Calculated properties

Cl atom loss from gaseous SnClI2 to form SnI2; PBE0-D3(BJ)//ωB97X-D3(BJ) (remark: not checked against measurements); D_0 2.17 eV
unimolecular gas-phase decomposition of AlH(CF3) to AlH + CF3; r²SCAN-D4//ωB97X-D3(BJ) (remark: not checked against measurements); D_0 2.00 eV
the gas-phase dissociation SeF4 → SeF3 + F; r²SCAN-D4//ωB97X-D3(BJ) (remark: not checked against measurements); D_0 3.87 eV
Br atom loss from gaseous Si2Br6 to form SiBr3SiBr2, parent molecule: hexabromodisilane; PBE0-D3(BJ)//ωB97X-D3(BJ) (remark: not checked against measurements); D_0 3.71 eV
gas-phase dissociation InMe2(dmp) → InMe2 + dmp, dmp: 3-dimethylaminopropyl; r²SCAN-D4//ωB97X-D3(BJ) (remark: not checked against measurements); D_0 2.94 eV
Cl atom loss from gaseous GeHFCl2 to form GeHFCl; CCSD(T)//ωB97X-D3(BJ) (remark: not checked against measurements); D_0 4.09 eV
gas-phase dissociation Ru(allyl)Br(CO) → RuBr(CO) + allyl; ωB97M-V//ωB97X-D3(BJ) (remark: not checked against measurements; a ground state's spin is unsure); D_0 3.16 eV
gas-phase dissociation SiMe3I → SiMe3 + I; r²SCAN-D4//ωB97X-D3(BJ) (remark: not checked against measurements); D_0 3.42 eV
gas-phase dissociation AlH(OtBu) → AlH + OtBu; r²SCAN-D4//ωB97X-D3(BJ) (remark: not checked against measurements); D_0 3.66 eV
gas-phase dissociation SrCp → Sr + Cp; PBE0-D3(BJ)//ωB97X-D3(BJ) (remark: not checked against measurements); D_0 3.05 eV
gas-phase dissociation WCl5(NEtMe) → WCl5 + NEtMe; B2GP-PLYP-D3(BJ)//ωB97X-D3(BJ) (remark: not checked against measurements); D_0 2.56 eV
the gas-phase dissociation SiF2(OiPr) → SiF(OiPr) + F; ωB97M-V//ωB97X-D3(BJ) (remark: not checked against measurements); D_0 4.30 eV
I atom loss from gaseous ZrI3 to form ZrI2; PBE0-D3(BJ)//ωB97X-D3(BJ) (remark: not checked against measurements); D_0 3.72 eV
gas-phase dissociation Ru(chd)(CO) → Ru(chd) + CO, chd: 1,3-cyclohexadiene; B2GP-PLYP-D3(BJ)//ωB97X-D3(BJ) (remark: not checked against measurements); D_0 2.52 eV
the gas-phase dissociation SeH(OMe) → SeH + OCH3; CCSD(T)//ωB97X-D3(BJ) (remark: not checked against measurements); D_0 2.18 eV
gas-phase dissociation GaBr3(py) → GaBr3 + pyridine, py: pyridine; r²SCAN-D4//ωB97X-D3(BJ) (remark: not checked against measurements); D_0 1.42 eV
gas-phase dissociation Nb(NtBu)(NEt2)3 → Nb(NtBu)(NEt2)2 + NEt2; B2GP-PLYP-D3(BJ)//ωB97X-D3(BJ) (remark: not checked against measurements); D_0 3.76 eV
gas-phase dissociation MoCl4(OtBu) → MoCl3(OtBu) + Cl; ωB97M-V//ωB97X-D3(BJ) (remark: not checked against measurements); D_0 2.30 eV
gas-phase dissociation HfF2(NMe2)2 → HfF(NMe2)2 + F; PBE0-D3(BJ)//ωB97X-D3(BJ) (remark: not checked against measurements); D_0 6.78 eV
unimolecular gas-phase decomposition of VO(OH) to VO + OH; CCSD(T)//ωB97X-D3(BJ) (remark: not checked against measurements; some of this molecule's thresholds have a large triples correction); D_0 4.56 eV
gas-phase dissociation GeMe3(StBu) → GeMe3 + StBu; B2GP-PLYP-D3(BJ)//ωB97X-D3(BJ) (remark: not checked against measurements); D_0 3.42 eV
H atom loss from gaseous RuH2(CO)2 to form RuH(CO)2; PBE0-D3(BJ)//ωB97X-D3(BJ) (remark: not checked against measurements); D_0 2.82 eV
unimolecular gas-phase decomposition of W(CO)2(N2) to W(CO)2 + N2; r²SCAN-D4//ωB97X-D3(BJ) (remark: not checked against measurements); D_0 1.64 eV
unimolecular gas-phase decomposition of C2F5I to CF2I + CF3, parent molecule: pentafluoroiodoethane; r²SCAN-D4//ωB97X-D3(BJ) (remark: not checked against measurements); D_0 3.50 eV
the gas-phase dissociation C2HF → C2H + F, parent molecule: fluoroacetylene; B2GP-PLYP-D3(BJ)//ωB97X-D3(BJ) (remark: not checked against measurements); D_0 5.62 eV
Cl atom loss from gaseous InHCl to form InH; PBE0-D3(BJ)//ωB97X-D3(BJ) (remark: not checked against measurements); D_0 2.78 eV
gas-phase dissociation NbO(OMe) → NbO + OCH3; r²SCAN-D4//ωB97X-D3(BJ) (remark: not checked against measurements); D_0 4.08 eV
O atom loss from gaseous P(O)H2 to form PH2; B2GP-PLYP-D3(BJ)//ωB97X-D3(BJ) (remark: not checked against measurements); D_0 4.58 eV
gas-phase dissociation InH2(NMe3) → InH(NMe3) + H; r²SCAN-D4//ωB97X-D3(BJ) (remark: not checked against measurements); D_0 1.78 eV